Zn2TeS in P-4m2
functional: DFT-r2SCAN
hole mass (in the ab plane): 0.38 m_e
hole mass (along c): 0.78 m_e

CuTaO3F in P-1
functional: DFT-r2SCAN
hole mass (at 9° from c): 11 m_e
hole mass (at 6° from the normal to the bc plane): 16 m_e